Cs2YbBrCl3 (space group Cmme) / MACE-MPA-0 (machine-learned potential) / bulk modulus 15 GPa
FeCoAl2 (space group P4/mmm) / GGA-PBEsol / bulk modulus 192 GPa
CdAlAsTe (space group R3m), at the lattice parameters of CdAlSbTe / r²SCAN / bulk modulus 29 GPa
Ag2AuAl (space group P4/mmm) / EAM (force field) (remark: doubtful: it relaxed to a cell whose proportions differ from the given one's by over 8%) / bulk modulus 118 GPa
Mn6FeInO2 (space group Fm-3m) / r²SCAN / bulk modulus 65 GPa
Fe3GaIn2 (space group P4/mmm) / LDA (remark: doubtful: it relaxed to a cell whose proportions differ from the given one's by over 8%) / bulk modulus 143 GPa
CsAlSe2 (space group C2/c) / GGA-PBEsol / bulk modulus 15 GPa
IrPtAg3Al5 (space group P4mm) / MACE-MPA-0 (machine-learned potential) / bulk modulus 103 GPa
CoPt4Ni3 (space group I4/mmm) / SevenNet-0 (machine-learned potential) / bulk modulus 238 GPa
WPtNi6 (space group P4/mmm) / PET-OMat-S (machine-learned potential) / bulk modulus 215 GPa
AgGaS2 (space group P3m1), at the lattice parameters of AgAlS2 / HSE / bulk modulus 90 GPa [experimental value: unstrained AgGaS2 (chalcopyrite, I-42d): bulk modulus = 60 GPa]
Ti3Co2Al3 (space group P-62m) / PET-OMat-S (machine-learned potential) / bulk modulus 129 GPa
LuSbO3 (space group R3m) / PBEsol+D3(BJ) / bulk modulus 81 GPa
CdZn4SSe4 (space group I-4m2) / GGA-PBEsol / bulk modulus 65 GPa
Hg3S2Te (space group P6_3mc) / Stillinger-Weber (force field) / bulk modulus 56 GPa
LaRuSbO6 (space group P312) / optPBE-vdW / bulk modulus 133 GPa
Sr3Rh7Cu2 (space group R-3m) / PET-OMat-S (machine-learned potential) / bulk modulus 112 GPa
Fe3CoPdNi (space group P3m1) / EAM (force field) / bulk modulus 171 GPa
ZrNiPdSi2 (space group I-4m2) / GGA-PBEsol / bulk modulus 180 GPa
Sc2AsSbO8 (space group Cmmm) / r²SCAN / bulk modulus 201 GPa
Mg2Cd2ZnTe5 (space group Imm2) / GGA-PBEsol / bulk modulus 41 GPa
HgIn4P4Te (space group R3m) / PET-OMat-S (machine-learned potential) / bulk modulus 51 GPa
MgCa (space group Pm-3m) / GGA-PBEsol / bulk modulus 26 GPa
TlYbS2 (space group P6_3/mmc), at the lattice parameters of CsYbS2 / HSE / bulk modulus 30 GPa
MgTiF6 (space group R-3) / HSE (remark: doubtful: the cell may not be fully relaxed) / bulk modulus 48 GPa
PbTe (space group P6_3/mmc), starting model isostructural with NiAs / LDA / bulk modulus 47 GPa [experimental value: PbTe (Fm-3m): bulk modulus = 39.8 GPa]
NbB12 (space group Fm-3m) / GGA-PBEsol / bulk modulus 245 GPa
V3Mo4 (space group R-3) / PET-OMAD-S (machine-learned potential) / bulk modulus 223 GPa
WSiC2 (space group P63mc) / PET-OMAD-S (machine-learned potential) / bulk modulus 226 GPa
Mn7Al2O6 (space group C2/m) / PET-OMat-S (machine-learned potential) / bulk modulus 56 GPa
Ru4Co2PtNi (space group Amm2) / r²SCAN / bulk modulus 262 GPa
Lu4CGa2 (space group I4/mmm) / GGA-PBEsol / bulk modulus 77 GPa